Computed values

formula & space group & system & functional & remark & principal ²⁷Al hyperfine value (smallest in size) [MHz] & principal ²⁷Al hyperfine value (middle in size) [MHz] & principal ²⁷Al hyperfine value (largest in size) [MHz] \\
\hline
α-Al2O3 & R-3c & F on O's site next to Ge on Al's site, charge +1, spin 1/2, about C1 symmetry, nucleus: Al with 6 O at 1.86 to 1.97 Å, 3.55 Å from the atom with the most spin & HSE06 & this charge is never the stable one; the isotropic part lacks core polarization & 6.74 & 7.05 & 9.59 \\